Simulation summary

Formula, Symmetry, Case, Theory, Remark, Result
ScZr2Zn6, -, "(10-10) film, about 13 Å thick ({11-20} on the underlying hexagonal axes), with In for the outermost Zn", GGA-PBEsol, -, average nearest-neighbour interatomic distance 2.650 angstrom; geometric thickness (center to center of the outermost atoms) 11.78 angstrom; d_NN between a substituted site and the rest of the film 2.899 angstrom
WCr, P4/nmm, "(001) surface, 12.0 Å film", MS-PBEl, doubtful: it includes the strain energy of another functional's geometry, surface energy per unit area 4.05 J m⁻²